DFT results

tetragonal CaFe₂P₂(100) slab in I4/mmm, slab thickness = 7.6 Å
functional: DFT (PBEsol)
electron work function: 4.1 eV

L12 Cu3Au in Pm-3m, (111) surface, 4.4 Å film
functional: DFT (PBE)
electron work function: 4.7 eV